[HSE06 on r²SCAN geometries] InGaZnO4 in the amorphous phase, O atom (bonded to 3 In and 1 Zn; 3.98 Å from the defect) at interstitial H (charge +1; as a hydroxyl; nearest metals Ga at 2.5 Å, Ga at 2.6 Å, In at 2.6 Å, Ga at 2.9 Å and Zn at 3.1 Å) (remark: such values missed their lab check; a learned potential made the glass): ¹⁷O quadrupolar coupling constant C_Q = -2.09 MHz